Task: estimate the GFN1-xTB (tight binding) result for TiSi5C6 (R3, no. 146).
Answer: elastic Debye temperature 826.2 K

Task: estimate the DFT (PBEsol) result for Mo2Al3 (Fdd2).
Answer: elastic Debye temperature 478.9 K

Task: estimate the PET-OMat-S (machine-learned potential) result for Cu2ScInS3Te (P1, no. 1).
Answer: elastic Debye temperature 232.1 K

Q: What does DFT (PBEsol) give for Pb2AlNbO6 (P4/mmm)?
A: The elastic Debye temperature is 501.9 K.